Simulation summary

crystal  symmetry  case  functional  result
ordered Al0.5In0.5N  P4/mmm  on the lattice of ScInN2  DFT-PBEsol  Hill shear modulus 92.69 GPa; polycrystalline Young's modulus (Hill) 223.6 GPa; second-order elastic constant C11 304.5 GPa; second-order elastic constant C12 -9.83 GPa; second-order elastic constant C13 95.19 GPa
Li3Zn2SbO6  C2/m  -  HSE06@PBE  calculated electronic band gap 4.69 eV